Simulation summary

MnBa2N4 [Fmmm]; r²SCAN (remark: doubtful: two programs disagree under PBEsol); mean distance to the nearest neighbour 2.206 Å
Pt7CaSb2P2 [I4/mmm], Pb_Sb defect, substituted fraction x = 1/4; GGA-PBEsol; substitution energy 0.45 eV
Ni3Fe2Mn5 [Cmmm], (110) surface plane, 9.3 Å thick layer; GGA-PBEsol (remark: doubtful); work function 4.32 eV
Zn3Cd2Se5 [I-4m2], (100) surface plane, 8.2 Å thick layer; HSE; theoretical smallest direct gap 2.441 eV
CuLa3O6 [Cmc2_1], V_O^{0} defect (site 4 of 4), relative to the pure elements, supercell of 40 atoms; HSE; defect formation energy 1.03 eV
Bi2CdCa2 [Cmc2_1], Zn_Cd defect, substituted fraction x = 1/6; HSE; theoretical widest gap near the Fermi level 0.526 eV; theoretical gap between filled and empty levels 0.526 eV
CoPSe [Pca2_1], As_P defect, substituted fraction x = 1/8; DFT-LDA (remark: doubtful: it includes the strain energy of another functional's geometry); substitution energy 0.45 eV
Rh6BaGe4 [P-6m2]; v2-sregTM; density of states within about 0.4 eV of the Fermi level 0.425 states/eV per atom
Ag3Pd12Rh [P4/mmm], V_Ag^{0} defect (site 2 of 2), 32-atom host supercell; GGA-PBEsol; density of states within about 0.4 eV of the Fermi level 1.275 states/eV per atom; spin polarisation near the Fermi level -4.89 %; net spin moment of the cell 4.281 μB; largest spin moment on one atom 0.847 μB
Sc3Se2S [Immm], (100) surface plane, 3.7 Å thick layer; GGA-PBEsol; surface energy 0.94 J/m2
Ba2AuP [R3m], (11-20) surface, 11.4 Å film; BEEF-vdW (remark: doubtful: it includes the strain energy of another functional's geometry); surface energy 0.53 J/m2
Cu4AgTi3 [Pmm2]; GGA-PBEsol; density of states within about 0.4 eV of the Fermi level 0.806 states/eV per atom
AuPd4 [Immm], V_Pd^{0} defect (next to 1 Au and 11 Pd), 35-atom cell, Pd-rich growth conditions; GGA-PBEsol; defect formation energy 1.45 eV
layered hexagonal MoMgN2, Sc_Mg defect, substituted fraction x = 1/8; HSE (remark: doubtful); theoretical widest gap near the Fermi level 0.894 eV; net spin moment of the cell 0.500 μB; largest spin moment on one atom 0.145 μB
Ti2GeO6 [C222]; DFT-LDA (remark: doubtful); hole mass (harmonic mean over directions) 2.218 m_e
Nb2SrKO6F [Immm], V_O^{0} defect (site 2 of 4), relative to the pure elements, supercell of 44 atoms; r2SCAN+rVV10; defect formation energy 6.26 eV
GeTe [P4/m], (001) surface plane, 9.9 Å thick layer; HSE; ionization energy 5.37 eV
AgPt4 [R-3m], (10-11) surface plane, 4.8 Å thick layer; HSE; theoretical band gap 0.00 eV
Heusler AlRh2Mn, (110) surface plane, 6.3 Å thick layer; HISS; net moment 1.28 μB/atom
Pt4I3Br9 [P1]; PET-OMat-S+D3(BJ) (machine-learned potential); shear modulus (Hill average) 14.01 GPa; Young's modulus (Hill average) 35.13 GPa; highest zone-centre vibration of the computed cell 223.2 cm⁻¹; energy of mixing from PtI3 and PtBr3 in the C2/c structure -12.53 meV/atom; Poisson's ratio (Hill average) 0.254; longitudinal speed of sound in a polycrystal 2.474 km/s
Ti2PbCaO6 [Amm2], V_O^{0} defect (site 1 of 4), relative to the pure elements, supercell of 30 atoms; r2SCAN+rVV10; defect formation energy 6.11 eV
Cu9YMg2 [C2/m], V_Mg^{0} defect, relative to the pure elements, supercell of 36 atoms; GAM (remark: doubtful: it includes the strain energy of another functional's geometry); defect formation energy 2.29 eV
Hf2NbAl [Cmcm]; PET-OMAD-S (machine-learned potential) (remark: without LO-TO splitting); top optical phonon 292 cm-1
TaTi5 [P-62m], (10-10) surface plane, 8.7 Å thick layer; r2SCAN-L (remark: doubtful: it includes the strain energy of another functional's geometry); surface energy 1.95 J/m2
Al2Ga2InP5 [I-4m2], Se_P defect (next to 2 Ga and 2 In), dopant: Se, 20%; DFT-LDA; theoretical widest gap near the Fermi level 1.095 eV; theoretical gap between filled and empty levels 0.000 eV
IrIn6 [P4/mmm]; rev-vdW-DF2; density of states within about 0.4 eV of the Fermi level 0.478 states/eV per atom
ZnPd2PtSc4 [R-3m], Lu_Sc defect (14-fold site), substituted fraction x = 1/16; r2SCAN+SOC (remark: doubtful: it includes the strain energy of another functional's geometry); substitution energy 0.00 eV
InPd2Hf [P4/mmm], Hf_Pd^{0} defect, relative to the pure elements, supercell of 32 atoms; r²SCAN; defect formation energy 1.51 eV
HfCsTe2 [R3m]; GGA-PBEsol; volume 32.6 Å³/atom
Ti3Ga [Pmmn], (100) surface, 6.9 Å film; r²SCAN; density of states within about 0.2 eV of the Fermi level 1.257 states/eV per atom
AuCu3-type Sn3U, (111) surface plane, 7.9 Å thick layer; HSE (remark: not the ground state; doubtful); work function 3.85 eV
VScO3 [Pnma], F_i^{0} defect, 40-atom host supercell; r²SCAN; net spin moment of the cell 15 μB; largest spin moment on one atom 1.647 μB